First-principles data

| compound | space group | case | functional | remark | result |
|---|---|---|---|---|---|
| reconstructed variant of F-bearing amorphous Al2O3 | - | one impact of a neutral 50 eV Ar atom, 0° incidence, aimed 0.1 Å from the midpoint of the widest opening between the uppermost atoms, line of flight 0.39 Å from an Al atom lying 1.4 Å beneath the top and 1.55 Å from an O atom lying 0.9 Å beneath the top, T_slab = 0 K | r2SCAN molecular dynamics | the slab is thin for this impact; one trajectory, not a mean; a learned potential made the glass | final kinetic energy Ek of the atoms left behind after a 264 fs simulation 10.29 eV; end-of-run PE gain (after 264 fs) 18.06 eV; total energy absorbed by the damping that represents the bulk at the final time of 264 fs 19.67 eV |
| Mg_Ni substitutional defect at the Σ9 (221)[1-10] symmetric tilt GB in NiAl (CsCl type) | - | Ni substitutional site, 2.7 Å off the boundary plane, 1 solute/0.74 nm² | r²SCAN | not checked against measurements | impurity segregation energy with respect to a substitutional lattice site in bulk NiAl (negative if bound) -0.25 eV |
| cation-codoped polar orthorhombic ZrO2 containing La (6.25% of cation sites) and Nb (6.25% of cation sites) | - | ε = +2% (biaxial), (001) film, Zr28La2Nb2O64 SQS supercell, uniform P reversal along the tetragonal-mediated path | r2SCAN+rVV10 | the tetragonal structure is no minimum here, so the path may pass by others | mean anion shift relative to the cation sublattice 0.488 Å; average effective charge carried by an anion during switching -1.89 e |
| amorphous gallium zinc oxide with an atomic Ga:Zn ratio of 2:1 | - | Ga atom (bonded to 4 O at 1.84 to 1.89 Å) (the lower in coupling of 2 such), pristine, quenched model 5 | r2SCAN with semicore states | such values missed their lab check; a learned potential made the glass | ⁷¹Ga QCC (C_Q) -18.6 MHz |
| amorphous HfO2 surface at a coverage of 6.7 F atoms per nm² | - | surface Hf atom (bonded to 3 O and 4 F, and to N of the adsorbate; 2.7 Å below the adsorbate-free surface's top heavy atom) beside intact adsorbed N2, at a coverage of 0.84/nm² | r2SCAN on r2SCAN+rVV10 geometries | one small patch, and a learned potential made the glass; the surface is metastable, as it has a lower form | ground-state Bader charge of Hf 2.70 e; q_Bader(Hf) with the core hole (hole charge included) 2.87 e |
| gaseous Ru(CH3S)Cp | - | - | ωB97X-D3(BJ) | - | dipole moment μ 2.56 D |
| monoclinic ZrO2 | - | defect pair of magnesium substituting for zirconium and tantalum substituting for zirconium, charge 0, spin 1/2, about C1 symmetry, nucleus: Zr with 7 O at 2.06 to 2.26 Å, 2.26 Å from the atom with the most spin | PBEsol on HSE06 geometries | this charge is never the stable one; the isotropic part lacks core polarization | ⁹¹Zr dipolar hyperfine term T (A∥ = a_iso + 2T) 0.21 MHz |
| the reaction SiICH3* → SiCH3* + I* on Si/Ti-terminated C54-TiSi2(131) (axes a < b < c) | - | - | r2SCAN+rVV10//rev-vdW-DF2 | the same calculation in rev-vdW-DF2 missed its lab check | activation barrier relative to the adsorbed reactant 0.06 eV |
| Si(OH)2F-CH2SiH3 (SiC or SiCO model cluster), Si-C bond cleavage by two HF in water | - | with 3 extra water molecules treated explicitly, 1 mol L⁻¹ preassembled etchant, via an associative pathway | PBE0-D3(BJ)/SMD//B3LYP-D4 | this method missed its lab check; the change with temperature is unreliable; B3LYP-D4 and ωB97M-V disagree, so the saddle may be misplaced | decadic logarithm of the Eyring–Polanyi rate per bond in s⁻¹ at 80 °C with the pre-formed etchant complex at 1 mol dm⁻³ -10.1 |
| HfSiO4 | I41/amd | B on Si's site next to P on Si's site, charge -1, spin 1/2, about C1 symmetry, nucleus: B with 4 O at 1.50 to 1.51 Å, part of the defect, 3.79 Å from the atom with the most spin | r2SCAN on HSE06 geometries | this charge is never the stable one | ¹¹B quadrupolar coupling constant CQ -0.25 MHz; Voronoi spin population of the atom 0.000 electrons |
| dimerized Si(100) (2×1) fully covered by OH/H pairs, one per dimer, with the OH groups in line along one side of the row | - | Sn atom (bonded to 4 Cl, and to O of the surface) of intact adsorbed SnCl4, at a coverage of 0.85/nm² | PBEsol ΔSCF on r2SCAN+rVV10 geometries | its lab check passed, but had no case like this; the surface is metastable, as it has a lower form; its calibration, in a metal, may not carry over; at best metastable, as a reacted form is lower; less sure, as electrons probably drifted into a level that the hole pulls down | Sn 3d5/2 BE (vs. E_vac of the adsorbate-free surface, one-point calibration to experiment) 491.60 eV |
| C-type Y2O3 | - | aluminum substituting for yttrium, charge +2, spin 1, on the Y site with 6 O at a mean 2.28 Å, about C2 symmetry, nucleus: O with 1 Al at 1.85 Å and 3 Y at 2.43 to 2.66 Å, 2.81 Å from the atom with the most spin, mean of 2 alike | DD-PBE0 on HSE06 geometries | - | ¹⁷O hyperfine coupling (Axx + Ayy + Azz)/3 -5.65 MHz; anisotropic ¹⁷O hyperfine coupling constant b (A∥ = a + 2b) -4.37 MHz; nuclear quadrupole coupling constant of ¹⁷O -2.13 MHz; Voronoi spin population of the atom 0.090 electrons |
| InP(110) (clean surface) | - | S atom (in SH; bonded to H, and to In of the surface) of the adsorbed product of the step H2S → SH* + H* (H2S dissociates at a bond to H), at a coverage of 0.68/nm² | r2SCAN+rVV10 | the product may have lower forms | interatomic distance between bonded S and H atoms 1.35 Å; adsorbate–substrate bond distance d(S–In) 2.43 Å; vertical offset Δz from the highest non-H atom of the pre-adsorption surface 1.9 Å |
| Ru | P63/mmc | randomly placed S atoms on Ru sites, N_defects/N_sites = 12.0/100 | GGA-PBEsol | many defects may have changed form on relaxing | typical S–S nearest-neighbor distance 3.08 Å; typical dNN(S→Ru) 2.32 Å; typical Ru–Ru nearest-neighbor distance 2.59 Å |
| W | Im-3m | Ta migration by the vacancy mechanism, path: the lowest for long-range travel, on W's site, paired with a vacancy of W | RPBE | - | diffusion barrier 1.67 eV |
| reactant complex (RC) for the abstraction CoCl2(g) + SiCl3(g) → CoCl(g) + SiCl4(g) | - | in the S = 1 spin state | r2SCAN-D4//ωB97X-D3(BJ) | not checked against measurements | enthalpy relative to the separated reactants at 298 K -141.1 kJ mol⁻¹ |
| amorphous gallium zinc oxide with an atomic Ga:Zn ratio of 5:1 | - | H atom (neighbours Ga at 1.67 Å (which has 3 O), Ga at 1.69 Å (3 O); nearest O at 2.78 and 2.79 Å) at an O vacancy holding one H (charge +1; as H on metal; the missing O was bonded to 3 Ga; nearest metals Ga at 1.7 Å, Ga at 1.8 Å, Ga at 2.6 Å, Ga at 3.3 Å and Ga at 3.4 Å) | r²SCAN | such values missed their lab check, which had only other elements; a learned potential made the glass; includes a lasting rearrangement of the glass | ²H C_Q 0.080 MHz; asymmetry parameter η of the electric field gradient tensor 0.28 |
| amorphous In-Ga-Zn oxide (In:Ga:Zn = 1:3:6) | - | Zn atom (bonded to 5 O at 1.93 to 2.41 Å), defect-free, quenched sample 6 | LAK on r2SCAN geometries | such values missed their lab check; a learned potential made the glass | ⁶⁷Zn quadrupole coupling C_Q (eQV_zz/h) 18.5 MHz |
| amorphous InGaZnO4 surface model (OH coverage = 6.9 nm⁻²) | - | band of the bend of OH bonded to Ga and In (mixed with the W-F stretch of F bonded to W; the 4th highest in wavenumber of 4 such; one mode per cell) at the reacting site after the step O-H* + O-WF5* → (O)2WF4* + HF (earlier: WF6 binds at O-H and loses F as HF), simulation cell of 1.2 nm² | rev-vdW-DF2 | not checked against measurements; one small patch, and a learned potential made the glass; the product may have lower forms | surface-normal component of the infrared intensity per cell 5.8 km/mol |
| gas-phase ion-pair formation e⁻ + Co(MeCp)H → Co(MeCp)⁺ + H⁻ + e⁻ | - | - | CCSD(T)//ωB97X-D3(BJ) | not checked against measurements | thermochemical threshold at 0 K 8.91 eV |
| zinc-blende GaAs | - | defect pair of zinc substituting for gallium and a gallium monovacancy, spin magnetic moments of 0 and 1 μB in charge states -2 and -3, respectively | HISS | the same atoms are lower as another defect; the spin is unsure; a lower electronic state was found; the pair isn't bound at some charges; such values missed their lab check | vertical defect-to-conduction-band transition energy, initial charge -3 1.26 eV; photon energy of vertical emission on hole capture at charge -3, if radiative 0.45 eV |
| intermediate in the gas-phase exchange of ligands between MoOF4 and Al(C2H5)3 to give MoO(C2H5)F3 and Al(C2H5)2F | - | spin multiplicity 1, containing both the breaking and the forming bonds | ωB97X-D3(BJ) (ωB97X-V for some structures) | - | entropy change from the isolated reactants at 298 K and 1 bar -181.4 J/(mol K) |
| interstitial H in amorphous SnO2 | - | charge +1, as a hydroxyl whose O is bonded to Sn at 2.04 Å, Sn at 2.17 Å, with the next O 2.12 Å from H | r²SCAN | a learned potential made the glass; this method's wavenumbers just missed their lab check | harmonic O-H stretching frequency 3534 1/cm; r(O–H) 0.978 Å; QTAIM charge of H 0.61 e |
| gaseous GaBr3(CO) | - | name: tribromo(carbonyl)gallium | binary-encounter-Bethe (BEB) theory on G0W0 levels//ωB97X-D3(BJ) | not checked against measurements | total electron ionization cross section at 100 eV 17.0 Å²; total electron ionization cross section at 200 eV 13.3 Å²; total electron ionization cross section at 500 eV 7.91 Å²; total electron ionization cross section at 1000 eV 4.86 Å² |